DFT results

crystal  space group  system  functional  calculated bandgap [eV]  lab value
Rb2PdAgF6 (rubidium palladium silver fluoride)  I4/mmm  (100)-oriented surface, 12.2 Å thick film  DFT (PBEsol)  0.0  -
In  P63/mmc  (0001)-oriented surface, 8.3 Å thick film  revPBE  0.0  bulk In (I4/mmm): band gap = 0 eV (a metal, no gap)
Mg2Sn intermetallic  -  thin (111)-oriented layer, approx. thickness 12 Å, Hg instead of the outermost Mg  DFT (PBE)  0.0  -
HfO2  P42/nmc  (100) surface, 12.4 Å film  DFT (PBEsol)  3.6  bulk HfO2 (monoclinic, P21/c): band gap = 5.8 eV